Compound	Symmetry	Method	Energy of mixing ΔE_mix (reference states: Zr2Ni2GaSb and Hf2Ni2GaSb, both in space group I-42d) [meV/atom]
ordered Hf0.5Zr1.5Ni2GaSb	C2, No. 5	GGA-PBEsol	0.242